Computed values

We ran PBE on TiAl3C3 (P6_3/mmc) and found that its lattice parameter a is 3.310 Å and its c-axis length is 16.34 Å.